crystal; symmetry; method; remark; result
tetragonal AlInAs2 (100) [zincblende (110)] covered by orthorhombic YSi (010); -; r2SCAN+rVV10; this method failed a lab check: work of separation; separation work 1.50 J m⁻²
Pb on AlP(001); -; r2SCAN; -; areal energy density of the interface 0.890 J m⁻²
SiB3; Imma; r2SCAN; -; mean atomic volume 10 A^3/atom
cubic BaF2 (110) covered by cubic Mg2Ge (110), fit 2; -; r2SCAN+rVV10; -; "separation work 1.06 J m⁻²; minimum distance across the interface d_min 1.98 Å; interfacial dipole shift 2.28 eV"
tetragonal BaHI (001)/tetragonal CuInS2 (110) junction; -; r2SCAN+rVV10 with HSE06 band edges; -; "valence band offset of BaHI with respect to CuInS2 -0.904 eV; conduction band offset of BaHI with respect to CuInS2 1.40 eV"
monoclinic Bi2Se3O10 (100)/cubic PbF2 (111) junction; -; r2SCAN+rVV10 with HSE06 band edges; -; "valence band offset of Bi2Se3O10 with respect to PbF2 -0.630 eV; conduction band offset of Bi2Se3O10 with respect to PbF2 -1.37 eV"
orthorhombic Sr2Sn (100) covered by cubic Nb3Ge (100); -; r2SCAN+rVV10; this method failed a lab check: work of separation; separation work 1.69 J m⁻²
Zn2Sn2AsP3; C2; r2SCAN; -; bulk elastic modulus 71 GPa
monolayer MoSSe (Se side down) on Ir(100); -; r2SCAN+rVV10; -; "unrelaxed interfacial cleavage energy 1.62 J m⁻²; interface distance d 2.39 Å; contact work function 5.75 eV; E_vac(with sheet) − E_vac(without sheet) -0.474 eV"
hexagonal MoTe2 (0001) covered by cubic LaP (100); -; r2SCAN+rVV10; -; "separation work 0.501 J m⁻²; minimum distance across the interface d_min 3.58 Å; interfacial dipole shift -0.401 eV"
CaF2-type NiSi2 (111)/cubic C (111) interface; -; r2SCAN+rVV10 with HSE06 band edges; this method failed a lab check: a barrier's change between two metals on one substrate; "Schottky barrier to the conduction band 4.31 eV; Schottky barrier to the valence band 0.994 eV"
Zn3TeSe2; Cc; HSE06 with spin-orbit coupling where it matters, over all directions; -; conduction-band effective mass 0.13 mₑ